Formula, Space group, Case, Theory, Remark, Result
Zn₁₂CoMg, "C2/m, no. 12", "(110) surface plane, 11.7 Å film", LDA, -, density of states within about 0.2 eV of the Fermi level 0.313 states/eV per atom
AuPtFe₂, "P4/mmm, no. 123", -, HSE06, -, density of states within about 0.2 eV of the Fermi level 0.381 states/eV per atom; spin polarisation near the Fermi level -49.59 %; largest spin moment on one atom 3.318 μB
Pt₂YMg, "P4/mmm, no. 123", "(110) surface plane, 4.9 Å film", PBEsol, -, density of states within about 0.2 eV of the Fermi level 0.423 states/eV per atom
Cu₇Ag₃, "P4mm, no. 99", "(110) surface plane, 7.7 Å film", r2SCAN, doubtful, density of states within about 0.2 eV of the Fermi level 0.327 states/eV per atom
InNiCoSb, "P2₁, no. 4", "(100) surface plane, 9.7 Å film", r2SCAN, -, density of states within about 0.2 eV of the Fermi level 0.817 states/eV per atom
IrNbTaTi, "F4̄3m, no. 216", "(110) surface plane, 13.4 Å film", PBEsol, -, density of states within about 0.2 eV of the Fermi level 0.904 states/eV per atom
Ag₂RhMg₃, "P4/mmm, no. 123", -, r2SCAN+SOC, -, density of states within about 0.2 eV of the Fermi level 0.280 states/eV per atom
InSn, P-6m2, "(11-20) surface, 14.6 Å film", HSE06, -, density of states within about 0.2 eV of the Fermi level 0.460 states/eV per atom
In₂Pt, "I4/mcm, no. 140", "(101) surface plane, 6.4 Å film", PBEsol, -, density of states within about 0.2 eV of the Fermi level 0.508 states/eV per atom
RhFeBaAs₂, "I4̄m2, no. 119", "(100) surface plane, 7.9 Å film", r2SCAN, -, density of states within about 0.2 eV of the Fermi level 0.480 states/eV per atom; spin polarisation near the Fermi level 36.10 %; largest spin moment on one atom 2.661 μB
AlCr, -, "(110)-oriented slab, about 11 Å thick, with Zn for the outermost Al", PBEsol, doubtful, density of states within about 0.2 eV of the Fermi level 0.718 states/eV per atom; spin polarisation near the Fermi level 12.48 %; largest spin moment on one atom 2.715 μB
InPd₂Y₂, "P4/mbm, no. 127", "(100) surface plane, 3.8 Å film", MS-B86bl, doubtful, density of states within about 0.2 eV of the Fermi level 0.723 states/eV per atom
In₄Ag, "I4/m, no. 87", "(110) surface plane, 4.9 Å film", HSE06, "doubtful: the k-mesh, or the interpolation on it, may be too coarse", density of states within about 0.2 eV of the Fermi level 0.254 states/eV per atom
La₂GdO₃, "P3̄m1, no. 164", "(101̄0) surface plane, 12.2 Å film", PBEsol, -, density of states within about 0.2 eV of the Fermi level 0.527 states/eV per atom; spin polarisation near the Fermi level -18.91 %
Zn₄Cu₄Ca, -, "(101)-oriented slab, about 11 Å thick (on the ordered crystal's own axes), with Au for the outermost Cu", v2-sregTM, -, density of states within about 0.2 eV of the Fermi level 0.433 states/eV per atom
TaBSe, "R3̄m, no. 166", "free-standing 2D crystal, 2 layers", HSEsol, -, density of states within about 0.2 eV of the Fermi level 0.157 states/eV per atom
AlNi₂Pt₃, "Cmmm, no. 65", "(010) surface plane, 11.6 Å film", HSE06, -, density of states within about 0.2 eV of the Fermi level 0.256 states/eV per atom; spin polarisation near the Fermi level -8.69 %
YCoGe2, Cmcm, "(001) surface, 8.2 Å film", r2SCAN, -, density of states within about 0.2 eV of the Fermi level 0.626 states/eV per atom
BaAsF, "Cmcm, no. 63", "(001) surface plane, 8.7 Å film", PBEsol, doubtful, density of states within about 0.2 eV of the Fermi level 0.283 states/eV per atom
Ta₄N₅, "I4/m, no. 87", "(100) surface plane, 3.4 Å film", HSE06, -, density of states within about 0.2 eV of the Fermi level 0.211 states/eV per atom
Ca4Mg3, R-3, "(10-10) surface, 8.6 Å film", HSEsol, -, density of states within about 0.2 eV of the Fermi level 0.711 states/eV per atom
Pt5In, -, "(010) film, about 8 Å thick ({110} on the underlying cubic axes), with Au for the outermost Pt", HSE06, -, density of states within about 0.2 eV of the Fermi level 0.462 states/eV per atom
Nb3N2, R-3c, -, LDA, -, density of states within about 0.2 eV of the Fermi level 0.523 states/eV per atom
Cu₂AuY₃Mg₃, "P6̄2m, no. 189", "(101̄0) surface plane, 12.8 Å film", HSE06, -, density of states within about 0.2 eV of the Fermi level 0.713 states/eV per atom